[DFT-PBEsol] Sc3Cd2In (P4/mmm, tetragonal), +1.2% (100) biaxial strain: calculated energy gap = 0.00 eV
[PBEsol+DMFT] NiCu6 (R-3, rhombohedral): largest paramagnetic-state d-shell local moment at long times = 0.108 μ_B, largest instantaneous d-shell magnetic moment = 0.957 μ_B, mass enhancement factor = 1.256
[DFT-r2SCAN] In3B2N5 (C2/m, monoclinic): atomic volume = 11.9 Å³ per atom
[DFT-PBEsol] MnAu14Sn (P4/mmm, tetragonal): min. optical phonon freq. at Γ (imag. as negative) = 41.42 1/cm